WMoS4 in Pmma, neutral W vacancy, 24-atom cell / r2SCAN+D3(BJ) (remark: doubtful: the moment doesn't fit the electron count, so bands are partly filled on this k-mesh) / computed HOMO-LUMO gap: 0.000 eV
YScN2 in P4/mmm, No. 123, (110) surface plane, 7.1 Å thick film / HSE03 / computed Eg (direct): 0.948 eV